one HF molecule on free-standing graphene with a six-atom hole (one ring) whose 6 rim atoms are replaced by N by RPBE-D3(0) on r²SCAN+rVV10 geometries (remark: r2SCAN+rVV10 missed its lab check on the few such cases measured; partly strain, at r2SCAN+rVV10's lattice constant) → activation energy for permeation from the physisorbed state 0.50 eV